DFT results

amorphous indium gallium zinc oxide (In:Ga:Zn = 2:1:1 in atomic ratio) with interstitial fluorine, mean over 3 sites with 1 In + 1 Ga around the defect's anion | HSE (remark: a learned potential made the glass; not checked against measurements; a lower hop is often missed; one hop doesn't show how mobile it is) | lowest E_m for one F hop, q = -1 0.94 eV
O interstitial in low-density amorphous InGaZnO4 (5.24 g/cm³), mean across sites | HSE (remark: a learned potential made the glass; not checked against measurements; it may sooner change its charge at some sites; a lower hop is often missed; the sites that gave a value needn't be typical) | lowest single-hop barrier (charge -2, the spare oxide ion moves on) 0.90 eV